Calculated properties

Within r²SCAN on HSE06 geometries, a pair made of scandium at the zirconium position and scandium at the zirconium position (Sc_Zr–Sc_Zr) in baddeleyite (ZrO₂) (charge -1, spin 1/2, about C1 symmetry, nucleus: O with 2 Zr at 2.02 to 2.13 Å and 1 Sc at 2.06 Å, 2.79 Å from the atom with the most spin) (remark: this charge is never the stable one; in a test radical the isotropic part was over 25% off the all-electron value) is found to have a ¹⁷O isotropic hyperfine coupling constant of -7.19 MHz and an anisotropic ¹⁷O hyperfine coupling constant b (A∥ = a + 2b) of -6.46 MHz.

A pair made of a monovacancy and substitutional indium (V_Ge–In_Ge) in Ge (at the measured lattice, charge -3, atom: Ge with 3 Ge at 2.46 to 2.49 Å and 1 In at 2.83 Å, 2.2 Å from the defect) was studied in HSE06 ΔSCF on r²SCAN geometries (remark: such values missed their lab check; one k-point can split like atoms by about 0.3 eV; less sure, as charge may have moved towards the hole), where its Ge 2p BE shift vs. pristine crystal equals -1.09 eV.